formula & space group & theory & result & observed \\
\hline
ScZrNi$_{2}$Pb$_{2}$ & #122 & DFT (r2SCAN) & formation energy from the elements -0.47 eV/atom & - \\
rock-salt ScSb & Fm-3m & DFT-PBE & volumetric mass density 5.43 g cm⁻³; decomposition energy ΔE$_{d}$ (compound minus competing phases) -168 meV/atom; E$_{coh}$ per atom 4.35 eV/atom; density of states at the Fermi energy 0.18 per eV per atom & cohesive energy = 774 kJ/mol (heats of formation) \\